{"compound": "Zn at the Σ13 (510)[001] STGB in fcc Cu", "system": "Cu substitutional site, 2.8 Å off the boundary plane, 1 solute/0.98 nm²", "method": "r2SCAN", "remark": "this method missed its lab check", "solute segregation energy, referenced to a substitutional site in bulk Cu (negative values favour segregation) [eV]": -0.02}